{"compound": "hexagonal Nb4AlC3 (0001)/pyroxene-type BiGaO3 (001) interface", "method": "r²SCAN+rVV10", "remark": "this method failed a lab check: work of separation", "work of separation [J/m²]": 2.26}